Compound & Case & Functional & Remark & Overall reaction energy per removed atom [eV] \\
\hline
LaF3(0001) & reaction La* + 3 F* + 3 CF3COOH(g) → La vacancy + La(CF3COO)3(g) + 3 HF(g) at a top La atom (originally bonded to 9 F), surface area of 1.33 nm² per cell & RPBE//r2SCAN+rVV10 & r2SCAN+rVV10 missed its lab check on which materials etch & 3.17 \\
β-ZrF4(100) with one ZrF4 adunit & reaction Zr* + 4 F* + iPrOH(g) → ZrF3(OiPr)(g) + HF(g) at the added Zr atom (originally bonded to 6 F), surface area of 1.54 nm² per cell & RPBE//r2SCAN+rVV10 & r2SCAN+rVV10 missed its lab check on which materials etch & 0.21 \\